First-principles data

| Compound | System | Method | Remark | Reaction threshold energy from thermochemistry at 0 K [eV] |
|---|---|---|---|---|
| gas-phase dissociative ionization e⁻ + GeCl4(PMe3) → GeCl4⁺ + PMe3 + 2 e⁻ | - | B2GP-PLYP-D3(BJ)//ωB97X-D3(BJ) | not checked against measurements | 11.81 |
| O atom loss on electron ionization of gaseous CrO₂H₂ leaving a rearranged Cr(O)H₂⁺ cation and 2 free electrons | - | PBE0-D3(BJ)//ωB97X-D3(BJ) | not checked against measurements; the double hybrid and the other functionals disagree | 12.47 |
| electron-impact fragmentation of C₂F₅Cl gas into the cation C₂F₅⁺ and the atomic anion Cl⁻ | parent molecule: chloropentafluoroethane | ωB97M-V//ωB97X-D3(BJ) | not checked against measurements | 9.22 |
| the gas-phase dissociative electron attachment e⁻ + GaH2Cl → GaH2 + Cl⁻ | - | r²SCAN-D4//ωB97X-D3(BJ) | not checked against measurements | 0.97 |
| dissociative electron ionisation of an isolated WS₃ molecule giving neutral WS₂, S⁺ and 2 outgoing electrons | - | r²SCAN-D4//ωB97X-D3(BJ) | not checked against measurements; a ground state's spin is unsure | 15.22 |
| gas-phase dissociative electron attachment e⁻ + GeMe2F2 → GeMeF2⁻ + CH3 | - | PBE0-D3(BJ)//ωB97X-D3(BJ) | not checked against measurements | 1.03 |
| gas-phase SH⁺ formation via e⁻ + Ge(SH)₄ → Ge(SH)₃ + SH⁺ + 2e⁻ | - | CCSD(T)//ωB97X-D3(BJ) | not checked against measurements | 13.46 |
| gas-phase dissociative ionization e⁻ + Et2S2 → CH3CH2SSCH2 + CH3⁺ + 2 e⁻ | parent molecule: diethyl disulfide | B2GP-PLYP-D3(BJ)//ωB97X-D3(BJ) | not checked against measurements | 13.25 |